Relaxed structures from a DFT study of Si on As's site at the Ga core of the perfect 60° dislocation in GaAs (F-43m)

They can include metastable forms and reference structures, such as a clean host or a free molecule. Learned potentials proposed many of the starting structures, and made any amorphous part.

The defect in the dipole's cell (As287Ga288Si, charge -1), relaxed in r2SCAN:
576
Lattice="18.9511 -19.7375 -0.8986 22.6495 19.7375 0.508 0 0 16.0337" pbc="T T T"
As 24.829 -0.436 -0.232
As 23.014 -3.709 0.011
Ga 18.336 -2.88 -0.002
Ga 25.322 -2.876 0.011
Ga 23.182 -6.173 0.14
As 16.101 -3.753 0.086
As 20.644 -16.863 0.211
Ga 23.022 -16.028 0.207
As 23.189 -13.561 0.236
As 25.606 -10.277 0.229
Ga 20.928 -9.453 0.222
As 20.874 -6.992 0.162
As 27.958 -6.922 0.204
Ga 16.269 -6.194 0.223
As 30.337 -3.432 0.189
Ga 16.122 -16.038 0.268
As 16.277 -13.582 0.328
Ga 25.553 -12.767 0.25
Ga 18.58 -12.742 0.266
As 18.624 -10.286 0.267
Ga 27.952 -9.438 0.266
Ga 30.302 -5.984 0.257
Ga 14.07 -9.48 0.387
As 14.013 -7.057 0.39
Ga 11.644 -3.018 0.417
Ga 32.934 -2.76 0.437
As 11.137 -0.642 0.384
As 11.786 -10.288 0.512
Ga 9.474 -6.369 0.622
As 7.161 -7.049 0.725
As 9.47 -3.987 0.745
As 40.426 -0.44 0.663
Ga 35.914 0.44 0.684
As 33.511 -0.32 0.751
As 36.464 2.866 0.839
Ga 5.166 -2.857 0.876
Ga 1.192 0.438 1.048
Ga 32.141 3.969 1.006
Ga 34.445 7.043 0.962
As 5.708 -0.44 1.074
Ga 8.134 0.332 1.069
As 8.822 2.744 1.138
As 29.906 3.105 1.147
As 32.131 6.359 1.06
As 11.316 6.004 1.248
Ga 27.563 7.074 1.239
Ga 29.814 10.281 1.164
Ga 11.358 3.455 1.263
Ga 13.652 6.931 1.325
As 13.659 9.448 1.271
As 27.523 9.494 1.257
As 16.063 12.751 1.345
Ga 25.328 13.588 1.34
Ga 25.45 3.74 1.411
As 18.407 6.152 1.406
As 25.315 6.186 1.352
Ga 20.712 6.984 1.402
As 20.669 9.444 1.374
Ga 16.007 10.277 1.352
Ga 22.972 10.282 1.35
As 23.025 12.738 1.379
Ga 18.415 13.569 1.398
As 18.615 16.033 1.436
As 25.501 16.04 1.419
As 14.446 -0.543 1.542
As 16.254 2.836 1.461
As 23.214 2.858 1.503
Ga 18.557 3.687 1.49
Ga 20.981 16.857 1.467
As 21.367 -0.442 1.748
Ga 16.675 0.387 1.666
Ga 23.625 0.418 1.729
As 28.279 -0.363 1.771
As 19.519 -3.716 2.025
Ga 21.795 -2.883 1.985
As 26.596 -3.659 2.063
Ga 14.932 -2.928 2.072
Ga 28.945 -2.785 2.107
Ga 30.279 0.896 2.074
Ga 19.534 -16.026 2.223
Ga 22.039 -12.736 2.241
As 22.093 -10.27 2.229
Ga 24.423 -9.454 2.223
As 17.422 -7.013 2.228
As 24.389 -6.978 2.16
Ga 19.7 -6.171 2.158
Ga 26.718 -6.139 2.182
As 17.2 -16.886 2.26
As 19.71 -13.566 2.263
Ga 15.182 -12.73 2.346
As 29.121 -10.315 2.29
Ga 17.484 -9.46 2.276
As 31.482 -6.879 2.298
As 15.2 -10.295 2.376
Ga 12.871 -6.264 2.412
Ga 33.867 -6.111 2.443
As 12.75 -3.851 2.4
Ga 10.64 -9.52 2.539
As 34.015 -3.626 2.503
As 10.614 -7.122 2.598
Ga 36.454 -2.873 2.559
As 36.971 -0.434 2.683
Ga 39.349 0.415 2.675
Ga 6.073 -6.207 2.754
Ga 8.459 -3.095 2.792
Ga 32.585 0.734 2.784
As 6.157 -3.776 2.855
Ga 35.465 3.788 2.862
As 35.54 6.212 2.945
As 2.27 -0.416 3.046
As 33.172 3.093 2.984
As 9.047 -0.728 3.096
Ga 4.647 0.435 3.077
As 5.204 2.863 3.107
Ga 7.652 3.621 3.137
Ga 30.997 7.117 3.088
As 30.965 9.518 3.145
Ga 28.765 3.902 3.166
As 7.761 6.113 3.16
As 28.719 6.31 3.225
Ga 10.141 6.895 3.231
As 12.669 2.707 3.306
As 24.113 9.455 3.346
Ga 12.492 10.33 3.252
Ga 26.394 10.305 3.277
As 26.425 12.741 3.327
Ga 13.145 0.236 3.424
As 26.601 2.911 3.422
Ga 14.989 3.639 3.422
As 14.88 6.124 3.353
As 21.884 6.158 3.411
Ga 17.21 6.966 3.399
Ga 24.163 7.006 3.36
As 17.183 9.439 3.362
Ga 19.509 10.267 3.379
As 19.572 12.731 3.395
Ga 21.898 13.564 3.395
Ga 24.429 16.887 3.44
As 19.768 2.857 3.52
Ga 22.043 3.702 3.492
As 22.097 16.023 3.458
As 17.9 -0.445 3.719
Ga 20.161 0.41 3.711
Ga 27.05 0.493 3.721
As 24.827 -0.436 3.778
As 23.013 -3.709 4.021
Ga 18.336 -2.88 4.006
Ga 25.32 -2.874 4.023
Ga 23.182 -6.173 4.148
As 16.1 -3.753 4.094
As 20.645 -16.862 4.219
Ga 23.024 -16.027 4.215
As 23.19 -13.56 4.244
As 25.608 -10.275 4.238
Ga 20.928 -9.453 4.231
As 20.875 -6.992 4.171
As 27.961 -6.92 4.212
Ga 16.269 -6.194 4.232
As 30.338 -3.435 4.19
Ga 16.123 -16.038 4.277
As 16.276 -13.582 4.336
Ga 25.554 -12.766 4.259
Ga 18.58 -12.743 4.275
As 18.624 -10.286 4.276
Ga 27.955 -9.438 4.276
Ga 30.308 -5.99 4.273
Ga 14.07 -9.48 4.395
As 14.013 -7.057 4.399
Ga 11.644 -3.018 4.425
As 11.138 -0.643 4.393
As 11.786 -10.287 4.52
Ga 32.89 -2.744 4.499
Ga 9.474 -6.369 4.63
As 7.161 -7.048 4.733
As 40.427 -0.438 4.672
As 33.507 -0.317 4.749
Ga 35.918 0.441 4.7
As 9.471 -3.987 4.753
As 36.462 2.867 4.847
Ga 5.168 -2.857 4.885
Ga 32.14 3.975 5.017
Ga 34.445 7.044 4.97
As 5.709 -0.44 5.083
Ga 8.134 0.332 5.078
Ga 1.196 0.439 5.057
As 8.822 2.744 5.146
As 32.131 6.364 5.07
As 29.904 3.114 5.156
Ga 27.563 7.074 5.247
Ga 29.814 10.282 5.172
Ga 11.359 3.455 5.271
As 11.317 6.005 5.256
Ga 13.654 6.928 5.333
As 13.659 9.448 5.28
As 27.523 9.494 5.265
Ga 25.331 13.587 5.349
Ga 25.45 3.74 5.421
As 18.408 6.149 5.416
As 25.315 6.186 5.36
Ga 20.714 6.982 5.411
As 20.671 9.443 5.383
Ga 16.006 10.275 5.355
Ga 22.975 10.28 5.359
As 23.028 12.737 5.388
As 16.065 12.762 5.36
Ga 18.426 13.557 5.404
As 25.502 16.04 5.428
As 16.254 2.835 5.47
As 23.214 2.858 5.512
Ga 18.558 3.685 5.5
As 18.623 16.021 5.464
Ga 20.995 16.86 5.474
As 14.446 -0.543 5.551
Ga 16.675 0.387 5.675
Ga 23.624 0.418 5.739
As 21.366 -0.441 5.757
As 28.28 -0.361 5.78
As 19.518 -3.716 6.033
Ga 21.794 -2.883 5.994
As 26.606 -3.657 6.07
Ga 14.932 -2.928 6.08
Ga 28.958 -2.778 6.128
Ga 30.275 0.904 6.073
Ga 19.535 -16.026 6.232
Ga 22.04 -12.735 6.249
As 22.094 -10.269 6.237
Ga 24.425 -9.453 6.232
As 17.421 -7.014 6.236
As 24.391 -6.977 6.168
Ga 19.699 -6.171 6.167
Ga 26.721 -6.137 6.193
As 17.2 -16.885 6.269
As 19.71 -13.566 6.271
As 29.12 -10.316 6.3
Ga 17.484 -9.461 6.285
As 31.479 -6.885 6.314
Ga 15.181 -12.731 6.355
As 15.199 -10.296 6.384
Ga 12.871 -6.264 6.421
As 12.75 -3.851 6.408
Ga 10.64 -9.52 6.548
Ga 33.86 -6.121 6.462
As 34.017 -3.636 6.514
As 10.614 -7.121 6.607
Ga 36.455 -2.867 6.578
As 36.97 -0.433 6.697
Ga 39.351 0.416 6.687
Ga 6.074 -6.207 6.762
Ga 8.46 -3.095 6.8
Ga 32.576 0.728 6.796
As 6.158 -3.776 6.863
Ga 35.464 3.786 6.872
As 33.171 3.088 6.989
As 35.539 6.211 6.953
As 9.047 -0.728 7.104
As 2.27 -0.417 7.055
Ga 4.648 0.435 7.085
As 5.204 2.863 7.116
Ga 7.652 3.62 7.145
Ga 30.995 7.12 7.097
Ga 28.764 3.904 7.179
As 7.761 6.112 7.169
As 28.718 6.312 7.235
Ga 10.141 6.893 7.24
As 30.964 9.521 7.154
As 12.669 2.707 7.314
Ga 12.492 10.323 7.265
Ga 26.395 10.305 7.286
As 26.426 12.74 7.336
Ga 13.145 0.236 7.432
As 26.601 2.911 7.431
Ga 14.99 3.638 7.43
As 14.88 6.124 7.361
As 21.885 6.157 7.42
Ga 17.209 6.967 7.405
Ga 24.164 7.005 7.369
As 17.182 9.443 7.369
As 24.114 9.454 7.355
Ga 19.511 10.264 7.388
As 19.573 12.729 7.406
Ga 21.901 13.563 7.403
Ga 24.43 16.887 7.449
As 19.769 2.855 7.529
Ga 22.043 3.702 7.501
As 22.097 16.021 7.469
As 17.9 -0.446 7.727
Ga 20.161 0.409 7.72
Ga 27.052 0.493 7.735
As 24.828 -0.436 7.786
As 23.015 -3.709 8.027
Ga 18.335 -2.88 8.015
Ga 25.323 -2.875 8.03
As 16.1 -3.754 8.103
As 20.644 -16.862 8.228
Ga 23.023 -16.028 8.224
As 25.608 -10.275 8.246
Ga 20.928 -9.453 8.239
As 20.875 -6.992 8.179
As 27.961 -6.92 8.222
Ga 16.268 -6.194 8.24
Ga 23.182 -6.172 8.156
As 30.338 -3.436 8.207
Ga 16.122 -16.039 8.288
As 16.276 -13.583 8.345
As 23.19 -13.56 8.253
Ga 25.554 -12.766 8.267
Ga 18.579 -12.743 8.283
As 18.624 -10.286 8.284
Ga 27.956 -9.438 8.286
Ga 30.307 -5.992 8.291
Ga 14.069 -9.48 8.403
As 14.013 -7.058 8.407
Ga 11.644 -3.018 8.434
As 11.138 -0.642 8.401
As 11.785 -10.288 8.528
Ga 32.888 -2.744 8.516
Ga 9.474 -6.369 8.639
As 7.161 -7.048 8.743
As 40.426 -0.438 8.683
Ga 35.914 0.439 8.718
As 9.47 -3.986 8.763
As 33.502 -0.316 8.761
Ga 5.169 -2.857 8.893
As 36.461 2.867 8.856
Ga 32.138 3.974 9.024
Ga 34.444 7.043 8.978
As 5.709 -0.44 9.091
Ga 8.134 0.332 9.086
Ga 1.195 0.438 9.066
As 32.13 6.363 9.076
As 8.822 2.744 9.155
As 29.905 3.107 9.164
Ga 29.814 10.282 9.182
Ga 11.359 3.454 9.28
As 11.317 6.004 9.265
Ga 13.654 6.927 9.342
Ga 27.563 7.075 9.257
As 13.659 9.447 9.292
As 27.523 9.495 9.275
Ga 25.45 3.739 9.43
As 18.408 6.15 9.423
As 25.316 6.185 9.369
Ga 20.714 6.981 9.419
As 20.671 9.442 9.392
Ga 16.006 10.274 9.365
Ga 22.974 10.28 9.367
As 23.028 12.736 9.397
As 16.065 12.76 9.373
Ga 18.426 13.557 9.415
Ga 25.331 13.587 9.357
As 25.504 16.039 9.436
As 16.254 2.835 9.478
As 23.214 2.858 9.521
Ga 18.557 3.686 9.507
As 18.62 16.021 9.479
Ga 20.993 16.86 9.484
As 14.446 -0.544 9.559
Ga 16.675 0.387 9.683
Ga 23.625 0.418 9.748
As 21.367 -0.442 9.765
As 28.282 -0.363 9.789
As 19.52 -3.716 10.041
Ga 21.797 -2.883 10.002
As 26.601 -3.658 10.076
Ga 14.932 -2.928 10.089
Ga 28.951 -2.783 10.147
Ga 30.279 0.898 10.092
Ga 19.533 -16.027 10.241
As 22.093 -10.27 10.245
Ga 24.423 -9.454 10.241
As 17.422 -7.013 10.244
As 24.39 -6.978 10.176
Ga 19.7 -6.171 10.175
Ga 26.719 -6.138 10.203
As 17.199 -16.887 10.278
As 19.709 -13.567 10.28
Ga 22.039 -12.736 10.258
As 29.12 -10.316 10.31
Ga 17.484 -9.46 10.293
As 31.482 -6.884 10.327
Ga 15.182 -12.73 10.364
As 15.2 -10.295 10.392
Ga 12.871 -6.264 10.429
As 12.75 -3.851 10.417
Ga 33.866 -6.115 10.479
As 34.008 -3.631 10.525
Ga 10.64 -9.521 10.556
As 10.614 -7.122 10.615
Ga 36.448 -2.874 10.599
As 36.967 -0.436 10.711
Ga 39.346 0.414 10.698
Ga 6.072 -6.207 10.771
Ga 8.459 -3.095 10.809
Ga 32.581 0.731 10.82
As 6.157 -3.776 10.872
Ga 35.464 3.788 10.882
As 33.171 3.092 10.995
As 35.54 6.212 10.961
As 9.047 -0.728 11.113
As 2.27 -0.417 11.064
Ga 4.647 0.435 11.093
As 5.204 2.862 11.124
Ga 30.996 7.117 11.106
Ga 7.652 3.621 11.154
Ga 28.766 3.901 11.187
As 7.76 6.112 11.178
As 28.719 6.31 11.243
Ga 10.14 6.894 11.249
As 30.965 9.519 11.163
As 12.669 2.706 11.323
Ga 12.491 10.326 11.276
Ga 26.394 10.305 11.295
As 26.425 12.741 11.345
Ga 13.145 0.235 11.441
As 26.602 2.909 11.44
Ga 14.989 3.639 11.439
As 14.88 6.124 11.37
As 21.884 6.158 11.429
Ga 17.209 6.967 11.413
Ga 24.163 7.006 11.377
As 17.182 9.441 11.377
As 24.113 9.455 11.364
Ga 19.509 10.266 11.395
As 19.572 12.73 11.417
Ga 21.899 13.564 11.411
As 19.768 2.856 11.537
Ga 22.043 3.702 11.51
As 22.098 16.022 11.477
Ga 24.429 16.887 11.455
As 17.9 -0.446 11.736
Ga 20.161 0.41 11.728
Ga 27.054 0.491 11.744
As 24.829 -0.436 11.794
As 23.016 -3.709 12.036
Ga 18.337 -2.88 12.023
Ga 25.324 -2.875 12.039
As 16.101 -3.753 12.111
As 20.644 -16.863 12.236
Ga 23.022 -16.028 12.232
Ga 20.928 -9.454 12.247
As 20.875 -6.992 12.187
As 27.96 -6.922 12.23
Ga 16.269 -6.194 12.249
Ga 23.182 -6.173 12.165
As 30.335 -3.435 12.205
Ga 16.122 -16.038 12.297
As 23.189 -13.561 12.261
Ga 25.552 -12.767 12.276
Ga 18.579 -12.742 12.292
As 18.624 -10.286 12.292
As 25.606 -10.277 12.255
Ga 27.952 -9.438 12.295
Ga 30.306 -5.99 12.306
As 16.276 -13.582 12.353
Ga 14.07 -9.48 12.412
As 14.013 -7.058 12.416
Ga 11.644 -3.018 12.442
As 11.137 -0.643 12.41
As 11.786 -10.288 12.537
Ga 9.474 -6.369 12.647
Ga 32.897 -2.796 12.58
As 40.425 -0.44 12.692
Ga 35.909 0.44 12.734
As 7.161 -7.049 12.751
As 9.47 -3.987 12.771
As 33.511 -0.334 12.764
Ga 5.166 -2.857 12.902
As 36.463 2.867 12.865
Ga 32.141 3.97 13.033
Ga 34.445 7.043 12.987
As 5.708 -0.441 13.1
Ga 8.133 0.332 13.094
Ga 1.191 0.437 13.073
As 32.131 6.36 13.086
As 8.822 2.744 13.163
As 29.907 3.105 13.172
Ga 29.814 10.281 13.19
Ga 11.358 3.455 13.288
As 11.316 6.004 13.274
Ga 27.564 7.074 13.265
As 13.659 9.447 13.301
As 27.523 9.494 13.283
Ga 25.45 3.739 13.437
As 18.407 6.151 13.432
As 25.315 6.185 13.377
Ga 13.653 6.93 13.35
Ga 20.712 6.984 13.428
As 20.669 9.444 13.401
Ga 16.005 10.283 13.37
Ga 22.972 10.282 13.376
As 23.026 12.738 13.406
As 16.058 12.758 13.393
Ga 18.414 13.565 13.419
Ga 25.328 13.588 13.366
As 25.501 16.04 13.446
As 16.254 2.835 13.487
As 23.214 2.858 13.529
Ga 18.557 3.687 13.516
As 18.62 16.027 13.499
Ga 20.984 16.858 13.489
As 14.446 -0.543 13.568
Ga 16.675 0.387 13.692
As 21.367 -0.442 13.773
As 28.285 -0.367 13.797
Ga 23.625 0.418 13.755
As 19.52 -3.716 14.049
Ga 21.796 -2.883 14.01
As 26.603 -3.658 14.085
Ga 14.933 -2.928 14.097
Ga 30.284 0.895 14.099
Ga 19.534 -16.027 14.248
Ga 24.422 -9.454 14.249
As 24.389 -6.978 14.185
Ga 19.7 -6.171 14.184
Ga 26.718 -6.139 14.209
Ga 28.959 -2.79 14.151
As 17.201 -16.888 14.286
As 19.71 -13.567 14.288
Ga 22.039 -12.736 14.266
As 22.092 -10.27 14.254
As 29.118 -10.32 14.317
Ga 17.484 -9.46 14.302
As 17.422 -7.013 14.253
As 31.491 -6.89 14.331
Ga 15.181 -12.73 14.372
As 15.2 -10.295 14.401
Ga 12.871 -6.264 14.438
As 12.75 -3.851 14.425
Ga 33.862 -6.045 14.485
Si 34.004 -3.642 14.53
Ga 10.64 -9.52 14.564
As 10.614 -7.122 14.624
Ga 36.347 -2.881 14.587
As 36.977 -0.453 14.714
Ga 39.338 0.414 14.704
Ga 6.072 -6.207 14.779
Ga 8.459 -3.095 14.818
Ga 32.592 0.72 14.811
As 6.157 -3.776 14.88
Ga 35.465 3.787 14.889
As 33.173 3.085 15.005
As 35.54 6.211 14.97
As 9.047 -0.728 15.121
As 2.269 -0.417 15.071
Ga 4.645 0.434 15.102
As 5.203 2.862 15.132
Ga 30.996 7.116 15.113
Ga 7.65 3.619 15.162
Ga 28.767 3.9 15.193
As 7.759 6.11 15.186
As 30.965 9.518 15.171
As 12.669 2.707 15.332
As 28.719 6.309 15.251
Ga 10.138 6.893 15.257
Ga 12.485 10.333 15.28
Ga 26.393 10.305 15.303
Ga 13.145 0.236 15.449
As 26.602 2.91 15.447
Ga 14.989 3.64 15.447
As 14.88 6.125 15.378
As 21.884 6.159 15.437
Ga 17.208 6.971 15.421
Ga 24.163 7.006 15.385
As 17.179 9.445 15.385
As 24.113 9.455 15.372
Ga 19.507 10.271 15.405
As 19.566 12.734 15.423
As 26.425 12.741 15.353
Ga 21.893 13.565 15.419
As 19.768 2.857 15.545
Ga 22.043 3.703 15.517
As 22.092 16.023 15.485
Ga 24.425 16.887 15.465
As 17.9 -0.445 15.744
Ga 20.161 0.41 15.737
Ga 27.054 0.491 15.746
